Simulation summary

HSE06 gives tetragonal potassium tetraiodoaurate (KAuI4) (space group I4/mcm) a theoretical least direct gap of 1.01 eV.
PBE predicts that orthorhombic potassium calcium bromide (KCaBr3) (space group Cmcm) has a theoretical least direct gap of 4.39 eV.